DFT results

r2SCAN+rVV10 predicts that YTe (yttrium monotelluride) [P6$_3$/mmc, no. 194] has an absorption cross section per unit volume of a small sphere in water from 400 to 700 nm of 32 μm²/μm³ and an absorption cross section per unit volume of a small sphere in water from 700 to 1350 nm of 8.0 μm²/μm³.